Simulation summary

Ti6CS2 (C2/m)
functional: DFT (r2SCAN)
mean atomic volume: 13.8 Å^3/atom

Ca2MgPd4P3 (P-4m2)
functional: DFT (r2SCAN)
formation energy from the elements: -0.87 eV per atom

orthorhombic InPd3Sb2 (Cmcm, No. 63)
functional: DFT (r2SCAN)
mean atomic volume: 20.3 Å^3/atom

C3H10NBr (P21/m)
functional: hybrid DFT (HSE06)
calculated smallest direct gap: 6.39 eV
calculated band-gap energy (incl. SOC): 6.27 eV
calculated E_g^dir (with SOC): 6.27 eV

tetragonal Sn3Ir4ScSr2 (P-4m2, No. 115)
functional: DFT (r2SCAN)
lightness (L*): 72
a*: 5
yellowness (b*): -2
chroma C*: 6

monoclinic Ru2Sr2P2N (C2/m, No. 12)
functional: DFT (r2SCAN)
calculated E_gap: 0.00 eV

cubic NiHfSb (F-43m, No. 216)
functional: DFT (r2SCAN)
nearest-neighbour Hf–Ni distance: 2.63 Å
nearest-neighbour Ni–Sb distance: 2.63 Å

tetragonal AgFeSrP (P4/nmm, No. 129)
functional: DFT (r2SCAN)
volume scaling exponent of the magnetic moment: 0.81
bulk modulus −V(∂P/∂V): 56.3 GPa

cubic LaSr7 (Fm-3m, No. 225)
functional: DFT (r2SCAN)
mean atomic volume: 54.6 Å^3/atom

hexagonal CoGd6Te2 (P-62m, No. 189), Gd-155 Mossbauer data
functional: r2SCAN+rVV10
⟨δ⟩ relative to the SmPd3 source: 0.26 mm/s

orthorhombic PtRuTi2 (Cmcm, No. 63)
functional: DFT (r2SCAN)
electron occupation of the 3d subshell per titanium atom: 2.8
occupied Ti 3d band centre relative to E_F: -2.57 eV
electron occupation of the 4d subshell per ruthenium atom: 7.4
occupied Ru 4d band centre relative to E_F: -2.82 eV
electron occupation of the 5d subshell per platinum atom: 8.8
occupied Pt 5d band centre relative to E_F: -4.50 eV

hexagonal In3PdCa3Si2 (P-62m, No. 189)
functional: DFT (r2SCAN)
Pd quadrupolar coupling magnitude: 73.6 MHz
highest ν_NQR(Pd): 22.1 MHz
zz component of the In electric-field-gradient tensor in its principal axis system: -8.46 ×10²¹ V/m²
quadrupole asymmetry parameter for indium: 0.23
In quadrupolar coupling magnitude: 158 MHz
highest ν_NQR(In): 26.2 MHz

orthorhombic In2CuCa (Cmcm, No. 63)
functional: DFT (r2SCAN)
electron occupation of the 3d subshell per copper atom: 9.7
occupied Cu 3d band centre relative to E_F: -3.31 eV
electron occupation of the 5s subshell per indium atom: 1.3
occupied In 5s band centre relative to E_F: -5.72 eV
electron occupation of the 5p subshell per indium atom: 2.6
occupied In 5p band centre relative to E_F: -2.73 eV

MgZnSeS (R3m)
functional: DFT (r2SCAN)
energy spacing of the two uppermost valence bands: 0.00 eV

Sr2Au3Bi (Fmmm)
functional: DFT (r2SCAN)
average Bader volume of Sr: 19.7 Å3
average Bader volume of Au: 30.4 Å3
average Bader volume of Bi: 36.0 Å3

orthorhombic Ni2V4P3 (Amm2, No. 38)
functional: DFT (r2SCAN)
average Bader volume of V: 9.7 Å3
average Bader volume of Ni: 10.9 Å3
average Bader volume of P: 15.6 Å3

monoclinic CH8BLiN2O (C2/c, No. 15)
functional: r2SCAN+rVV10
mean atomic volume: 8.5 Å^3/atom

orthorhombic PdEu2H4 (Pnma, No. 62)
functional: DFT (r2SCAN)
spontaneous magnetization: 1.72 T

orthorhombic GaCr2V (Ama2, No. 40)
functional: DFT (r2SCAN)
plasma frequency: 2.36 eV
rms band velocity at the Fermi level: 2.35 ×10⁵ m/s
ρ_0 × λ: 23.7 ×10⁻¹⁶ Ω m²
minimum plasma energy ħω_p: 2.22 eV
maximum plasma frequency: 2.60 eV
ρλ product along the best axis: 19.6 ×10⁻¹⁶ Ω m²

monoclinic WCrO4 (Pc, No. 7)
functional: r2SCAN+U
spontaneous magnetization: 0.73 T

TiFeAl (Cmcm)
functional: DFT (r2SCAN)
resistivity × MFP, worst axis: 17.2 ×10⁻¹⁶ Ω m²
current spin polarisation P: 52 %

orthorhombic AgYCaTe3 (Pnma, No. 62)
functional: r2SCAN+rVV10
occupied Te 5p band centre relative to the VBM: -2.34 eV

K2PrI5 (Pnma)
functional: hybrid DFT (HSE06)
remark: 4f levels left out
calculated E_gap: 3.87 eV

hexagonal AlCuYb (P-62m, No. 189)
functional: DFT (r2SCAN)
density of states at the Fermi level: 0.98 per eV per atom